Compound; Space group; Functional; Remark; Result
C14H11O4Rb; C2/c; r²SCAN+rVV10 shifted to the HSE06 gap; -; "real part of the refractive index for E ∥ b at 589 nm 1.65; refractive index (589 nm, 20° from c) 1.76; RI at 589 nm (vibration direction 11° from a) 1.93"
Bi2 O8 Sb1 Y1; Cmmm, orthorhombic; r2SCAN meta-GGA; -; "bandwidth of hyperbolic dispersion 0.51 eV; mean imaginary dielectric constant ε₂ due to interband transitions at wavelengths of 800 to 2500 nm 3.6"
CuVS3; Pnma; r2SCAN meta-GGA; -; "G-modulus 25.0 GPa; E-modulus 64.4 GPa; Poisson's ratio (μ) 0.29; ρ 3.88 g cm⁻³; hydrostatic bulk modulus 48.7 GPa; elastic anisotropy (universal index) 1.1"
Br6 K1 Tl3; P2₁/c, monoclinic; r²SCAN+rVV10; -; "density-of-states mass of conduction electrons 8.9 m_e; conduction-band effective DOS at 300 K 6.7e+20 per cm³; energy offset of the second conduction band from the first 0.00 eV; hole effective mass 2.7 m_e; m*_DOS,h 4.0 m_e; VB effective density of states at 300 K 2e+20 per cm³"
Ag1 Au6 Mg1; P6̄m2, hexagonal; r2SCAN meta-GGA; -; mean imaginary dielectric constant ε₂ due to interband transitions at wavelengths of 800 to 2500 nm 27
Pr1 S3 Tm1; P2₁/m, monoclinic; r2SCAN meta-GGA; -; "minimum thulium–sulfur bond distance d_min 2.60 angstrom; minimum praseodymium–sulfur bond distance d_min 2.85 angstrom"
Cu3 Fe1 O16 P4; Pm, monoclinic; r²SCAN+U; -; calculated band gap 0.00 eV
Cs1 Lu1 S2; P6₃/mmc, hexagonal; r²SCAN+rVV10; -; "distance to the convex hull 0.0 meV per atom; cohesion energy 5.00 eV/atom; ρ 5.67 g cm⁻³"
In1 Mg6 Zn1; P6̄m2, hexagonal; r2SCAN meta-GGA; -; electronic density of states at the Fermi level N(E_F) 0.33 per eV per atom
Rb3TaH8; C2/c; r2SCAN meta-GGA; -; "average atomic basin volume of rubidium from Bader analysis 28.7 Å^3; average atomic basin volume of tantalum from Bader analysis 12.5 Å^3; average atomic basin volume of hydrogen from Bader analysis 11.6 Å^3"
Cu1 Ir1 Zr4; I422, tetragonal; r2SCAN meta-GGA; -; "average atomic basin volume of zirconium from Bader analysis 18.4 Å^3; average atomic basin volume of iridium from Bader analysis 25.5 Å^3; average atomic basin volume of copper from Bader analysis 17.5 Å^3"
RaPm2PdO5; P4/mbm; HSE06 hybrid DFT; 4f levels left out; calculated band gap 3.97 eV
C₉H₆BrClO; P2₁/c, monoclinic; r²SCAN + spin-orbit coupling; -; "energy separation of the spin-split valence bands 0.00 meV; α (VB spin splitting) 0.00 eV Å; conduction-band spin splitting 0.00 meV; SOC-induced spin-splitting parameter α (conduction band) 0.00 eV Å"
Cu2 Sr1; C2/m, monoclinic; r2SCAN meta-GGA; -; "interband ε_2 at 3 eV 7.0; interband ε_2 at 5 eV 3.3"
C12H7FeNO3S3; P21; HSE06 hybrid DFT; -; calculated band gap 1.49 eV
Ca1 La4 O13 Si3; P6₃, hexagonal; r2SCAN meta-GGA; -; formation enthalpy -3.57 eV/atom
ZnPtIrO6; P-31c; r2SCAN meta-GGA; -; "distance to the convex hull 95 meV per atom; cohesion energy 4.29 eV/atom; ρ 9.18 g cm⁻³; energy of formation including the spin-orbit interaction -0.833 eV/atom"
Bi12 Ca1 Ni4; Im3̄, cubic; r²SCAN+rVV10; -; formation enthalpy -0.10 eV/atom
Be1 O4 Y2; Pnma, orthorhombic; r2SCAN meta-GGA; -; "average Bader charge of Y 2.24 e; average Bader charge of Be 1.74 e; average Bader charge of O -1.56 e"
Dy1 Pt2 Si1; Pnma, orthorhombic; r2SCAN meta-GGA; -; "Fermi-level DOS projected onto Dy 5d orbitals (per eV per Dy atom) 0.47; Fermi-level DOS projected onto Pt 5d orbitals (per eV per Pt atom) 0.16; Fermi-level DOS projected onto Si 3p orbitals (per eV per Si atom) 0.27"
In4 La5; C2/m, monoclinic; r2SCAN meta-GGA; -; "average Bader charge of La 1.18 e; average Bader charge of In -1.47 e"
Ba1 Si4 Y1; Pbam, orthorhombic; r2SCAN meta-GGA; -; "interband ε_2 at 0.5 eV 109; interband ε_2 at 0.75 eV 59; interband ε_2 at 1 eV 39; interband ε_2 at 1.25 eV 28; interband ε_2 at 1.5 eV 21; interband ε_2 at 2 eV 14"
Au3 Ga2 Rb1; Pnma, orthorhombic; r2SCAN meta-GGA; -; D(E_F) with spin-orbit interaction 0.29 per eV per atom
Na1 Pu1 Sn2 Te4; P2/m, monoclinic; r²SCAN+rVV10; -; "effective mass of holes in the [101̄] direction 0.41 m_e; hole effective mass along a direction 3° from [101] 0.74 m_e; hole effective mass along b 0.99 m_e"